With PBEsol on r²SCAN geometries, we obtain for the mean line of the regular Pt atoms inside the electrode in a stack of monoclinic HfO2(010) between Pt(111) electrodes (remark: one small model of the interface) an RMS deviation of per-atom initial-state Pt 4f shifts from their mean of 0.04 eV.